{"compound": "ScInSi2O7", "space_group": "Imma", "system": "-2% biaxial strain in the (001) plane", "method": "PBEsol", "remark": "doubtful", "orientationally averaged effective hole mass (harmonic average) [m_0]": 1.100}
{"compound": "ScGaN2", "space_group": "P3m1", "system": "at 3 GPa", "method": "PBEsol", "orientationally averaged effective hole mass (harmonic average) [m_0]": 2.275}
{"compound": "rhombohedral CsPbF3 (caesium lead fluoride)", "space_group": "R3c", "method": "LAK", "orientationally averaged effective hole mass (harmonic average) [m_0]": 0.733}
{"compound": "trigonal Ca2Al2S5", "space_group": "P-3m1", "system": "constrained to the Ca2Al2Se5 lattice", "method": "rSCAN", "orientationally averaged effective hole mass (harmonic average) [m_0]": 0.875}
{"compound": "rhombohedral SrPbO3 (strontium metaplumbate)", "space_group": "R-3c", "method": "HISS", "remark": "doubtful", "orientationally averaged effective hole mass (harmonic average) [m_0]": 0.656}
{"compound": "tetragonal GdVO4 (gadolinium orthovanadate)", "space_group": "I4_1/amd", "system": "under uniaxial strain of +1% in the [110] direction", "method": "r2SCAN", "remark": "doubtful", "orientationally averaged effective hole mass (harmonic average) [m_0]": 7.437}
{"compound": "monoclinic BaGe3Te4", "space_group": "Pm", "system": "+0.75% equibiaxial strain in (100)", "method": "TASK", "orientationally averaged effective hole mass (harmonic average) [m_0]": 0.367}
{"compound": "orthorhombic Ba3ZrTi2O9", "space_group": "Amm2", "system": "at p = 12 GPa", "method": "r2SCAN", "remark": "doubtful", "orientationally averaged effective hole mass (harmonic average) [m_0]": 1.362}
{"compound": "AgCd2InSe4", "space_group": "Cm", "method": "mBJ", "remark": "doubtful", "orientationally averaged effective hole mass (harmonic average) [m_0]": 0.518}
{"compound": "C16H4Cl4N4", "space_group": "P-1", "system": "at 1 GPa", "method": "rVV10", "remark": "doubtful", "orientationally averaged effective hole mass (harmonic average) [m_0]": 1.351}
{"compound": "orthorhombic C4H10NO5Re", "space_group": "Pca2_1", "system": "at p = 2 GPa", "method": "rVV10", "remark": "doubtful", "orientationally averaged effective hole mass (harmonic average) [m_0]": 5.407}
{"compound": "tetragonal Na2H4InO4Br", "space_group": "P4/nmm", "system": "constrained to the Na2H4InO4Cl lattice", "method": "SCAN", "orientationally averaged effective hole mass (harmonic average) [m_0]": 1.404}
{"compound": "A-type lanthanum sesquioxide", "system": "+1.5% shear deformation between [1-100] and [0001]", "method": "TASK", "remark": "doubtful", "orientationally averaged effective hole mass (harmonic average) [m_0]": 2.009}
{"compound": "K2NiF4-type calcium orthosilicate", "space_group": "I4/mmm", "system": "at p = 8 GPa", "method": "GLLB-SC", "orientationally averaged effective hole mass (harmonic average) [m_0]": 1.258}
{"compound": "hexagonal BaPdO3", "space_group": "P6_3/mmc", "method": "vdW-DF3-opt2", "remark": "doubtful", "orientationally averaged effective hole mass (harmonic average) [m_0]": 2.603}
{"compound": "orthorhombic CaGa2Se2Te2", "space_group": "Cccm", "method": "SCAN+rVV10", "orientationally averaged effective hole mass (harmonic average) [m_0]": 0.529}
{"compound": "hexagonal GeI2 (germanium(II) iodide)", "space_group": "P6_3mc", "method": "LDA", "orientationally averaged effective hole mass (harmonic average) [m_0]": 1.369}
{"compound": "orthorhombic ordered Cd0.75Hg0.25S", "space_group": "Pmm2", "method": "r2SCAN", "orientationally averaged effective hole mass (harmonic average) [m_0]": 0.307}
{"compound": "C20H10Cl8O4", "space_group": "P-1", "method": "r²SCAN+D3(BJ)", "orientationally averaged effective hole mass (harmonic average) [m_0]": 2.610}
{"compound": "rhombohedral ordered Ga0.6Al0.4P0.8As0.2", "space_group": "R3m", "system": "+1% equibiaxial strain in (0001)", "method": "TPSS", "orientationally averaged effective hole mass (harmonic average) [m_0]": 0.239, "strain energy [meV/atom]": 2.178, "half-trace of the in-plane stress tensor (compression negative) [GPa]": 1.755}
{"compound": "rhombohedral Li2KAsI6", "space_group": "R-3", "method": "PBEsol", "remark": "doubtful", "orientationally averaged effective hole mass (harmonic average) [m_0]": 0.986}
{"compound": "trigonal BaSbAsO6", "space_group": "P-31m", "method": "OFR2", "orientationally averaged effective hole mass (harmonic average) [m_0]": 3.755}
{"compound": "monoclinic ordered PbCdS0.5Se1.5", "space_group": "Cm", "method": "LDA", "orientationally averaged effective hole mass (harmonic average) [m_0]": 0.427}
{"compound": "AuRhS2", "space_group": "P63/mmc", "method": "PBEsol", "orientationally averaged effective hole mass (harmonic average) [m_0]": 0.922, "Hill-averaged shear modulus GH [GPa]": 33.04, "VRH Young's modulus [GPa]": 90.67, "stiffness matrix element C11 [GPa]": 144.5, "stiffness matrix element C12 [GPa]": 69.41}
{"compound": "TiSn3O8", "space_group": "Immm", "system": "+2% biaxial strain in the (001) plane, other dimensions held", "method": "PBEsol", "orientationally averaged effective hole mass (harmonic average) [m_0]": 1.603, "strain energy [meV/atom]": 14.70, "half-trace of the in-plane stress tensor (compression negative) [GPa]": 9.973}
{"compound": "monoclinic C6H8N2O2", "space_group": "P2_1/c", "system": "+2.4% equibiaxial strain in (001)", "method": "rVV10", "orientationally averaged effective hole mass (harmonic average) [m_0]": 2.985, "strain energy [meV/atom]": 0.704, "half-trace of the in-plane stress tensor (compression negative) [GPa]": 0.517}
{"compound": "monoclinic ordered Cd0.5Hg0.25Zn0.25Te", "space_group": "Cm", "system": "+1.5% shear deformation between [001] and [010]", "method": "r2SCAN", "orientationally averaged effective hole mass (harmonic average) [m_0]": 0.159, "strain energy [meV/atom]": 0.424, "tangential stress [GPa]": 0.270}
{"compound": "rhombohedral ZnAs2Te", "space_group": "R3m", "system": "+0.5% equibiaxial strain in (0001)", "method": "rev-vdW-DF2", "orientationally averaged effective hole mass (harmonic average) [m_0]": 0.238, "strain energy [meV/atom]": 0.353, "half-trace of the in-plane stress tensor (compression negative) [GPa]": 0.502}
{"compound": "tetragonal Pb2Cu2ZnO2S2", "space_group": "I4/mmm", "method": "PBEsol", "orientationally averaged effective hole mass (harmonic average) [m_0]": 0.723, "Hill-averaged shear modulus GH [GPa]": 36.36, "VRH Young's modulus [GPa]": 96.66, "stiffness matrix element C11 [GPa]": 170.1, "stiffness matrix element C12 [GPa]": 98.43}
{"compound": "rhombohedral ordered LiLuPdSn0.5Si0.5", "space_group": "R3m", "system": "constrained to the Li2Lu2Pd2SiGe lattice", "method": "LDA", "orientationally averaged effective hole mass (harmonic average) [m_0]": 0.254}
{"compound": "trigonal CaMg5As4", "space_group": "P-3m1", "system": "-1% equibiaxial strain in (0001)", "method": "mBJ", "orientationally averaged effective hole mass (harmonic average) [m_0]": 0.320}
{"compound": "orthorhombic PbZrO3 (lead(II) zirconate)", "space_group": "Amm2", "system": "+4.5% shear deformation between [100] and [010]", "method": "r2SCAN", "orientationally averaged effective hole mass (harmonic average) [m_0]": 0.610, "strain energy [meV/atom]": 6.703, "tangential stress [GPa]": 3.251}